Compound	Symmetry	Case	Theory	Result	measured
lanthanum nickel lithium antimonide La<sub>2</sub>NiLiSb<sub>4</sub>	P-4m2	-	AM05	near-Fermi-level density of states (DOS, window half-width ≈ 0.2 eV) 0.419 states/eV per atom	-
BaCo2As2	I4/mmm	on the lattice of SrCo2As2	PBEsol	near-Fermi-level density of states (DOS, window half-width ≈ 0.2 eV) 0.761 states/eV per atom; near-E<sub>F</sub> spin polarization 23.41 %; maximum atom-resolved spin moment 0.469 μB	-
AgCu<sub>2</sub>In intermetallic	F-43m	P = 6 GPa	r2SCAN	near-Fermi-level density of states (DOS, window half-width ≈ 0.2 eV) 0.249 states/eV per atom; mean Fermi velocity ⟨v<sub>F</sub>⟩ 13.59 10⁵ m/s	-
MoPAs	Cm	+2.4% uniaxial strain parallel to [100]	r2SCAN	near-Fermi-level density of states (DOS, window half-width ≈ 0.2 eV) 0.280 states/eV per atom; energy relative to the unstrained structure 8.501 meV per atom; stress along the uniaxial loading direction (positive for tension) 7.044 GPa	-
Co2NiSi6	I4/mmm	-1% biaxial strain in the (001) plane	PBE	near-Fermi-level density of states (DOS, window half-width ≈ 0.2 eV) 0.238 states/eV per atom	-
copper	-	-	PBE	near-Fermi-level density of states (DOS, window half-width ≈ 0.2 eV) 0.305 states/eV per atom; mean Fermi velocity ⟨v<sub>F</sub>⟩ 10.89 10⁵ m/s; Voigt–Reuss–Hill shear modulus 50.21 GPa; VRH Young's modulus 134.3 GPa; C<sub>11</sub> 172.8 GPa; C<sub>12</sub> 120.6 GPa	shear modulus 46.4 GPa (fcc), Young's modulus 117 GPa (bulk material), C11 176.2 GPa (single crystal, extrapolated to 0 K), C12 122.1 GPa (fcc)
TiCo<sub>2</sub>Ni intermetallic	P4/mmm	+1.6% (100) biaxial strain, out-of-plane dimension fixed	LDA	near-Fermi-level density of states (DOS, window half-width ≈ 0.2 eV) 1.054 states/eV per atom; mean Fermi velocity ⟨v<sub>F</sub>⟩ 2.227 10⁵ m/s; near-E<sub>F</sub> spin polarization -42.40 %; maximum atom-resolved spin moment 0.824 μB	-
hafnium tungsten molybdenum nitride HfW<sub>2</sub>MoN<sub>4</sub>	P-3m1	+3% (10-10) biaxial strain, out-of-plane dimension fixed	PBE	near-Fermi-level density of states (DOS, window half-width ≈ 0.2 eV) 0.392 states/eV per atom; energy relative to the unstrained structure 45.30 meV per atom; average of the two in-plane principal stresses (tension taken as positive) 21.50 GPa	-
cobalt zinc telluride CoZnTe<sub>2</sub>	R3m	-1.5% uniaxial strain parallel to [1-100]	PBEsol	near-Fermi-level density of states (DOS, window half-width ≈ 0.2 eV) 0.696 states/eV per atom; mean Fermi velocity ⟨v<sub>F</sub>⟩ 3.524 10⁵ m/s; near-E<sub>F</sub> spin polarization -11.98 %; maximum atom-resolved spin moment 1.237 μB; energy relative to the unstrained structure 0.937 meV per atom; stress along the uniaxial loading direction (positive for tension) -0.725 GPa	-
anti-CdI2-type dititanium oxide	P-3m1	(0001) in-plane biaxial strain of -3%	PBE	near-Fermi-level density of states (DOS, window half-width ≈ 0.2 eV) 0.380 states/eV per atom; energy relative to the unstrained structure 25.30 meV per atom; average of the two in-plane principal stresses (tension taken as positive) -11.35 GPa	-
tantalum tungsten nitride TaWN<sub>2</sub>	P-3m1	-	PBEsol	near-Fermi-level density of states (DOS, window half-width ≈ 0.2 eV) 0.411 states/eV per atom; mean Fermi velocity ⟨v<sub>F</sub>⟩ 5.995 10⁵ m/s	-
titanium tantalum niobium silicide TiTaNbSi<sub>6</sub>	P2	-	WC	near-Fermi-level density of states (DOS, window half-width ≈ 0.2 eV) 0.257 states/eV per atom	-